Calculated properties

crystal & symmetry & case & method & remark & result \\
\hline
ScRuAl & I4mm, no. 107 & - & r²SCAN & - & Bader volume averaged over Sc sites 10.8 Å3; Bader volume averaged over Ru sites 26.1 Å3; Bader volume averaged over Al sites 12.1 Å3 \\
Ni2RhZn & I4/mmm & - & r²SCAN & - & resistivity–mean free path product along the worst axis 12.3 ×10⁻¹⁶ Ω m²; transport spin polarization 32 % \\
MgNb$_{2}$Ru$_{3}$ & P4/mmm, no. 123 & - & r²SCAN & - & magnesium electric field gradient (V$_{zz}$) -0.27 ×10²¹ V/m²; EFG asymmetry (Mg) 0.00; magnitude of C$_{Q}$(Mg) 1.31 MHz; highest Mg NQR frequency 0.392 MHz; niobium electric field gradient (V$_{zz}$) 3.26 ×10²¹ V/m²; EFG asymmetry (Nb) 0.00 \\
CeO$_8$PbV$_2$ & I$\bar{4}$m2, tetragonal & - & r²SCAN & - & average partial charge on lead by Bader partitioning 1.58 e; average partial charge on cerium by Bader partitioning 2.48 e; average partial charge on vanadium by Bader partitioning 2.25 e; average partial charge on oxygen by Bader partitioning -1.07 e \\
ScNi$_{8}$P$_{2}$ & C2/m, no. 12 & - & r²SCAN & metallic, and in good metals electrons carry most of the heat & carrier thermal conductivity at 300 K according to the Wiedemann–Franz law 35 W/m-K; K/μ 2.66; compressional wave velocity 6.31 km s⁻¹; transverse sound velocity 3.16 km s⁻¹; mean sound speed 3.54 km s⁻¹; Debye temperature 466 K; minimum lattice contribution to the thermal conductivity 1.4 W/m-K \\
Sr2ScGaO5 & Ima2 & - & r²SCAN & - & electron effective mass 0.49 m0 \\
WCrB$_{2}$ & I$\bar{4}$m2, no. 119 & - & r²SCAN & - & free-carrier plasma frequency 2.34 eV; rms electron group velocity at E$_{F}$ 2.73 ×10⁵ m/s; ρ$_{0λ}$ product 26.5 ×10⁻¹⁶ Ω m²; minimum plasma frequency 2.02 eV; ħω_p (max) 2.49 eV; ρλ along the most favorable axis 23.4 ×10⁻¹⁶ Ω m² \\
NaCaMoF$_{6}$ & P$\bar{3}$1c, no. 163 & - & HSE06 & - & calculated direct gap E$_{g}$^dir 4.57 eV \\
Ba2Sr3Al9 & R-3m & - & r²SCAN & - & resistivity–mean free path product along the worst axis 67.8 ×10⁻¹⁶ Ω m² \\
Fr$_{8}$Sb$_{2}$Te & Immm, no. 71 & antimony-121 Mössbauer spectra & r²SCAN+rVV10 & - & Sb Mössbauer isomer shift with respect to InSb 0.59 mm/s; quadrupole coupling eQV_zz at the Sb site 2.38 mm/s; antimony electric field gradient (V$_{zz}$) -5.43 ×10²¹ V/m²; EFG asymmetry (Sb) 0.14 \\
BaIn$_{4}$F$_{12}$ & Im$\bar{3}$m, no. 229 & - & r²SCAN & - & crystal density 4.25 g/cm3 \\
MgIrZnSi & P6$_{3}$mc, no. 186 & - & r²SCAN & - & N(E$_{F}$) 0.17 per eV per atom \\
CaFeTeO$_{6}$ & P$\bar{3}$1c, no. 163 & - & r²SCAN+U & - & hole effective mass in the ab plane 3.6 m0; m$_{h}$* along c 8.5 m0 \\
Hf6NbIr5 & Cmmm & - & r²SCAN & - & mean imaginary part of the interband dielectric function from 800 to 2500 nm 37 \\
Li$_{2}$ScPuO$_{6}$ & R3, no. 146 & - & HSE06 & - & calculated bandgap energy 3.1 eV \\
V$_{5}$WMn$_{4}$ & P4/mmm, no. 123 & - & r²SCAN & - & tungsten electric field gradient (V$_{zz}$) 17.0 ×10²¹ V/m²; EFG asymmetry (W) 0.00 \\
CaP$_{2}$ & P2$_{1}$/c, no. 14 & - & r²SCAN & - & hull distance 45 meV/atom; E$_{coh}$ 3.86 eV atom⁻¹; crystal density 2.56 g/cm3 \\
Ba$_{2}$Zn$_{4}$AlGe$_{3}$ & P$\bar{4}$m2, no. 115 & - & r²SCAN & - & real dielectric function ε$_{1}$(633 nm) 7.3; imaginary permittivity ε″ at 633 nm 20 \\
HfNi$_{9}$Ga$_{2}$ & P4/mmm, no. 123 & - & r²SCAN & - & J$_{s}$ 0.14 T; DOS spin polarization at E$_{F}$ -71 % \\
Li$_{3}$Ca$_{3}$Bi$_{2}$Sb & P$\bar{6}$2m, no. 189 & - & r²SCAN+rVV10 & - & hull distance 11 meV/atom; E$_{coh}$ 3.16 eV atom⁻¹; crystal density 4.88 g/cm3; formation energy with SOC -0.989 eV atom⁻¹ \\
PaI$_{4}$Cl & I4/m, no. 87 & - & r²SCAN+rVV10 shifted to the HSE06 gap & - & ordinary index n$_{o}$ at 589 nm (E ⊥ c) 2.58; refractive index n$_{c}$ at 589 nm 2.11 \\
YPdGa & P$\bar{6}$2m, no. 189 & - & r²SCAN & - & average partial charge on yttrium by Bader partitioning 1.69 e; average partial charge on palladium by Bader partitioning -1.42 e; average partial charge on gallium by Bader partitioning -0.27 e \\
Bi$_{2}$HgIrO$_{8}$ & Cmmm, no. 65 & - & r²SCAN & - & Ir–O nearest-neighbor distance 1.92 Å; Hg–O nearest-neighbor distance 2.09 Å; Bi–O nearest-neighbor distance 2.20 Å \\
CaLa$_{3}$In$_{12}$ & P4/mmm, no. 123 & - & r²SCAN & - & N(E$_{F}$) 0.58 per eV per atom \\